Computed values

Within HSE06 fit to orders, MnTi2O6 (I41md) (transition: Néel) is found to have a Curie-Weiss temperature by the fit to orders in HSE06 of -15 K.

MgVO2 (R-3m) (transition: Néel) was studied in HSE06 fit to orders, where its Curie-Weiss temperature by the fit to orders in HSE06 equals -1740 K.

Within HSE06 fit to orders, MnRh2O5H (P-6m2) (transition: Néel) is found to have a Curie-Weiss temperature by the fit to orders in HSE06 of -1418 K.

La2Tc3O9 (I23) (transition: Néel) was studied in HSE06 fit to orders, where its Curie-Weiss temperature by the fit to orders in HSE06 equals -953 K.

Within HSE06 fit to orders, VO (P63/mmc) (transition: Néel) is found to have a Curie-Weiss temperature by the fit to orders in HSE06 of -2840 K.

CuFeO2 (R-3) (transition: either) was studied in HSE06 fit to orders, where its Curie-Weiss temperature by the fit to orders in HSE06 equals -963 K.

Within HSE06 fit to orders, Na2Mn3SiO6 (P-31m) (transition: Néel) is found to have a Curie-Weiss temperature by the fit to orders in HSE06 of -1646 K.

ZnNi2O4 (I41/amd) (transition: Curie) was studied in HSE06 fit to orders, where its Curie-Weiss temperature by the fit to orders in HSE06 equals 5 K.

Within HSE06 fit to orders, Fe3O4 (C2/m) (transition: either) is found to have a Curie-Weiss temperature by the fit to orders in HSE06 of -808 K.

Within HSE06 fit to orders, InMoO3 (R3c) (transition: either) is found to have a Curie-Weiss temperature by the fit to orders in HSE06 of -50 K.

LiV6OF23 (Cm) (transition: Curie) was studied in HSE06 fit to orders, where its Curie-Weiss temperature by the fit to orders in HSE06 equals -149 K.

Within HSE06 fit to orders, BaFe3AsO7 (R-3m) (transition: Néel) is found to have a Curie-Weiss temperature by the fit to orders in HSE06 of -1122 K.

Within HSE06 fit to orders, LiCuMgCrO4 (P2/m) (transition: Curie) is found to have a Curie-Weiss temperature by the fit to orders in HSE06 of -144 K.

AgCd2FeTe4 (I-42m) (transition: Néel) was studied in HSE06 fit to orders, where its Curie-Weiss temperature by the fit to orders in HSE06 equals -379 K.

Co3MnO4 (Pmn21) (transition: Curie) was studied in HSE06 fit to orders, where its Curie-Weiss temperature by the fit to orders in HSE06 equals -564 K.

Ba6Ni3Sc2IrO18 (R-3m) (transition: Néel) was studied in HSE06 fit to orders, where its Curie-Weiss temperature by the fit to orders in HSE06 equals -118 K.

Within HSE06 fit to orders, HgReCl6 (P-31c) (transition: Néel) is found to have a Curie-Weiss temperature by the fit to orders in HSE06 of -148 K.

CaCu3HfTc3O12 (R-3) (transition: Curie) was studied in HSE06 fit to orders, where its Curie-Weiss temperature by the fit to orders in HSE06 equals -587 K.

Within HSE06 fit to orders, Ca2CoO4 (P21/c) (transition: Néel) (remark: from a doubtful fit) is found to have a Curie-Weiss temperature by the fit to orders in HSE06 of -8 K.

Within HSE06 fit to orders, Mg4V3O7 (R-3) (transition: Néel) is found to have a Curie-Weiss temperature by the fit to orders in HSE06 of -1330 K.

Within HSE06 fit to orders, Cd3IrO6 (P-31c) (transition: Néel) is found to have a Curie-Weiss temperature by the fit to orders in HSE06 of -202 K.

TaMoO4 (P-421m) (transition: Néel) was studied in HSE06 fit to orders, where its Curie-Weiss temperature by the fit to orders in HSE06 equals -136 K.

Within HSE06 fit to orders, Cu5O4 (P2/m) (transition: Néel) is found to have a Curie-Weiss temperature by the fit to orders in HSE06 of -92 K.

MnFe3In2O9 (Cmcm) (transition: either) was studied in HSE06 fit to orders, where its Curie-Weiss temperature by the fit to orders in HSE06 equals -1070 K.

CuCr2O4 (I41/amd) (transition: Curie) was studied in HSE06 fit to orders, where its Curie-Weiss temperature by the fit to orders in HSE06 equals -294 K. In experiments on CuCr2O4 (spinel), the Curie-Weiss temperature is -600 K.

cochromite (CoCr2O4) (transition: Curie) was studied in HSE06 fit to orders, where its Curie-Weiss temperature by the fit to orders in HSE06 equals -288 K. Experimentally, CoCr2O4 (Fd-3m) has a Curie-Weiss temperature of -650 K (spinel).

Ba6Ni3ScHfRuO18 (R3m) (transition: Néel) was studied in HSE06 fit to orders, where its Curie-Weiss temperature by the fit to orders in HSE06 equals -97 K.

Th2W2O7 (Fd-3m) (transition: Néel) was studied in HSE06 fit to orders, where its Curie-Weiss temperature by the fit to orders in HSE06 equals -549 K.

Within HSE06 fit to orders, Ra4AcThMo2O12 (P2/m) (transition: Néel) is found to have a Curie-Weiss temperature by the fit to orders in HSE06 of -46 K.

Fe3InO6 (P-3m1) (transition: Néel) was studied in HSE06 fit to orders, where its Curie-Weiss temperature by the fit to orders in HSE06 equals -1143 K.

Ni2O(SO4) (I41/amd) (transition: Néel) was studied in HSE06 fit to orders, where its Curie-Weiss temperature by the fit to orders in HSE06 equals 11 K.